crystal	case	functional	remark	C_Q(¹¹⁵In) [MHz]
amorphous InGaZnO4 (cooled at 3 K/ps)	In atom (bonded to 6 O; 3.96 Å from the defect) at an O vacancy (charge +2; the missing O was bonded to 2 Ga and 2 Zn; nearest metals Ga at 2.1 Å, Zn at 2.2 Å, Zn at 2.3 Å, Ga at 2.3 Å and In at 3.4 Å)	HSE06 on r2SCAN geometries	such values missed their lab check, which had only other elements; a learned potential made the glass; the sign means little, as η is near 1	172